| compound | space group | case | method | result | lab value |
|---|---|---|---|---|---|
| GeSiSe4 | I-4 | - | r2SCAN | volumetric mass density 2.13 g/cm³; energy relative to the most stable decomposition products 26 meV atom⁻¹; atomization energy per atom 3.50 eV atom⁻¹ | - |
| Cr2O3 | R-3c, no. 167 | - | r2SCAN+U | shear modulus G 120 GPa; Young modulus 308 GPa | shear modulus = 123.2 GPa (α-Al2O3 type (trigonal), single crystal, 293 K, Hill average, ultrasonic pulse), Young's modulus = 283 GPa (bulk oxide) |
| Cu(NO3)2 | I41/a | - | r2SCAN+U+rVV10 | largest atomic magnetic moment 0.69 μB; saturation magnetisation μ_0M_s 0.09 T; E(lowest non-FM order) − E(FM) 1 meV per magnetic atom | - |
| CoO(OH) | P63mc, no. 186 | treated as non-magnetic | r2SCAN+rVV10 | volumetric mass density 5.02 g/cm³; atomization energy per atom 4.54 eV atom⁻¹ | CoO(OH) (R-3m): density = 4.6 g/cm³ |
| Ir5Si4 | P2/m | (10-1) surface | r2SCAN | workfunction 4.9 eV | - |
| Rb2CaHfO4 | Pbcm | - | HSE06 | theoretical electronic band gap 5.5 eV | - |
| A-Nd2O3 | - | - | r2SCAN | volumetric mass density 7.22 g/cm³; energy relative to the most stable decomposition products 6 meV atom⁻¹ | density = 7.31 g/cm³ |
| Lu2Ge2O7 | C2/m, no. 12 | - | HSE06 | theoretical direct gap E_g^dir 5.74 eV; theoretical E_gap with SO coupling 5.74 eV; volumetric mass density 6.71 g/cm³; energy relative to the most stable decomposition products -24 meV atom⁻¹ | - |
| CsNaLiBi | P-3m1, no. 164 | - | r2SCAN+rVV10 | volumetric mass density 4.41 g/cm³; energy relative to the most stable decomposition products 40 meV atom⁻¹; atomization energy per atom 2.05 eV atom⁻¹ | - |
| MgSi7P2 | I-4m2, no. 119 | - | r2SCAN | theoretical direct gap E_g^dir 0.42 eV | - |
| YMgBePN4 | I-4 | - | r2SCAN | total magnetic moment per atom 0.0 μ_B/atom | - |
| NaNi2SbAs2 | P63/mmc, no. 194 | - | r2SCAN | incompressibility 66 GPa | - |